Calculated properties

Task: estimate the HSE06 with 20% exact exchange result for VTeCl3OF4 in Cm (share: 20).
Answer: HSE06 band gap with 20% exact exchange 3.72 eV